We ran RPBE//r2SCAN+rVV10 on the ligand transfer F* + HCl → Cl* + HF, which hands Cl to a top Al atom (originally bonded to 2 O and 2 F) on fluorine-passivated α-Al2O3(0001) with 10.2 fluorine atoms per nm² (1.37 nm² cell) (remark: r2SCAN+rVV10 missed its lab check on barriers; no saddle was found; the starting site has a lower form) and found that its barrier height measured from the adsorbed state is 0.10 eV and its overall barrier including desorption (largest rise from any state to a later one) is 0.46 eV.

When the reaction pyridine → C5H4N* + H* (by C-H scission, with the H going to the surface's N) on clean TiN(100) surface (1.16 nm² cell) is calculated with RPBE//r2SCAN+rVV10 (remark: r2SCAN+rVV10 missed its lab check on barriers; its electronic state is in doubt), the barrier height measured from the adsorbed state is 0.66 eV and the transition-state level, with the zero of energy at the separated reactants is 1.15 eV.